MACE-MPA-0 (machine-learned potential) predicts that Fe2RhPd3Ni2 intermetallic [No. 47] has a V/N of 13.6 Å³ per atom.
r²SCAN+rVV10 predicts that Ni3CuAl4 [P4/mmm] has a DOS near EF (about ±0.2 eV) of 0.293 states/eV per atom.
PET-OMAD-S (machine-learned potential) predicts that CaSrSn2O6 (calcium strontium tin oxide) [No. 123] (at 4 GPa) (remark: without LO-TO splitting) has a top zone-centre optical mode of 836 cm^-1.
r²SCAN predicts that cubic strontium zirconium trioxide [No. 221] has a calculated band gap Eg of 3.87 eV.
r²SCAN predicts that ScInN2 (scandium indium nitride) [No. 166] (at 4 GPa) has a static relative permittivity of 36.3.
GGA-PBE gives Zr2GeSiO8 [No. 82] (+2% biaxial strain in the (100) plane, other dimensions held) (remark: doubtful) a conduction-band effective mass of 1.43 m0.
PBE+D3(BJ) gives WMo3S3Se5 [P3m1] (-3.6% biaxial strain in the (0001) plane) a calculated band gap Eg of 0.32 eV.
rSCAN gives indium orthovanadate [No. 88] a calculated band gap Eg of 1.98 eV.
GGA-PBE predicts that γ-titanium monoaluminide [No. 123] has a DOS near EF (about ±0.2 eV) of 0.907 states/eV per atom, a Fermi-surface average of vF of 3.693 10⁵ m/s, a free-carrier plasma energy averaged over all directions of 4.817 eV, an in-plane Drude plasma frequency of 4.983 eV, a Drude plasma energy ħω_p along the c axis of 4.466 eV and an orientationally averaged ρλ figure of merit of 8.888 10⁻¹⁶ Ω m².
LDA gives MgCdGe2O4 [P4mm] a formation energy from the elements of -1.47 eV per atom.
rev-vdW-DF2 predicts that Ca2Bi2Se5 (calcium bismuth selenide) [No. 164] has a conduction-band effective mass of 0.19 m0.
GGA-PBE predicts that In2GaAlN4 [I-42m] has a calculated minimum direct band gap of 0.654 eV.
r²SCAN gives Mg2CdZn3O6 (magnesium cadmium zinc oxide) [No. 47] (+1.6% biaxial strain in the (001) plane) a V/N of 10.5 Å³ per atom.
GGA-PBE predicts that Ga2Al2P3As [R3m] has a formation energy from the elements of -0.50 eV per atom.
PET-OMat-S (machine-learned potential) predicts that V4C3N [No. 221] has a formation energy from the elements of -0.62 eV per atom.
HSE06@PBE predicts that Cd3PbS2Se2 [No. 6] has a calculated band gap Eg of 1.40 eV.